According to PBEsol on HSE06 geometries, B(Al)-Mg(Al) in wurtzite AlN (space group P6_3mc, #186) (charge +1, spin 1, about Cs symmetry, nucleus: Al with 4 N at 1.87 to 1.92 Å, 1.92 Å from the atom with the most spin) has an e²qQ/h of ²⁷Al of 4.88 MHz and an integrated spin magnetization in the atom's Voronoi volume of 0.003 electrons.

At the DD-PBE0 on HSE06 geometries level, a Mo(i) center in alpha-Al2O3 (space group R-3c, #167) (charge +2, spin 1, about S6 symmetry, nucleus: Al with 6 O at 1.81 to 2.03 Å, 2.88 Å from the atom with the most spin, mean of 6 alike) shows an e²qQ/h of ²⁷Al of -2.50 MHz and an integrated spin magnetization in the atom's Voronoi volume of 0.004 electrons.